First-principles data

r2SCAN ΔSCF on r2SCAN+rVV10 geometries predicts that a surface O atom (bonded to H and Si; donating an H bond to O; 2.5 Å below the adsorbate-free surface's top heavy atom) beside reacted acetic acid (split into C2H3O2 (on Si) and H (on O)) on dehydrated a-SiO₂ (strained, exposed Si sites, 1.4 free OH nm⁻²) (adsorbed at a surface density of 0.69 × 10¹⁴ per cm²) (remark: its lab check passed, but had no case like this; one small patch, and a learned potential made the glass; the surface is metastable, as it has a lower form; other products may be lower) has an O 1s binding energy (referenced to the vacuum level of the adsorbate-free surface, calibrated to one measured line) of 537.84 eV, an O 1s binding energy shift relative to the substrate peak of -0.32 eV, an initial-state term of ΔEB(O 1s) relative to the substrate line of -0.47 eV and a screening component of the substrate-referenced oxygen 1s binding-energy shift of 0.15 eV.